Calculated properties

According to HISS, an N vacancy near the interface of Si₃N₄ on polar Al₀.₂₅Ga₀.₇₅N surfaces (3.4 Å into the amorphous Si3N4 from interface 1, the metal face, (0001), of Al0.25Ga0.75N against Si3N4, at a site bonded to 3 Si) (remark: one site in one model; includes a wider rearrangement of the stack; the same calculation in HSE06 missed its lab check) has a +1/0 CTL relative to the Al₀.₂₅Ga₀.₇₅N VBM of 3.25 eV and a 0/-1 CTL relative to the Al₀.₂₅Ga₀.₇₅N VBM of 3.55 eV. According to r2SCAN, a gallium dangling bond back-bonded to three nitrogen atoms near the interface of SiO₂ on polar Al₀.₂₅Ga₀.₇₅N faces (Al₀.₂₅Ga₀.₇₅N side of interface 1 with SiO₂ (Al₀.₂₅Ga₀.₇₅N(0001), metal polarity), distance 0.6 Å) (remark: one site in one model; one charge is only metastable; the same calculation in HSE06 failed its lab check on Si and SiC) has a 0/-1 CTL relative to the Al₀.₂₅Ga₀.₇₅N VBM of 3.13 eV. According to r2SCAN, an O vacancy near the interface of Al2O3 on Al0.25Ga0.75N(0001) (2.7 Å into the amorphous Al2O3 from interface 1, the Ga face, (0001), of Al0.25Ga0.75N against Al2O3, at a site bonded to 4 Al) (remark: one site in one model; a metastable level in HSE06; includes a wider rearrangement of the stack; the same calculation in HSE06 missed its lab check) has a +1/0 CTL relative to the Al₀.₂₅Ga₀.₇₅N VBM of 2.15 eV.